mBJ gives Mg2AsBiO6 (#146) (on the lattice of Mg2ScBiO6) an electron effective mass m* of 0.85 m0.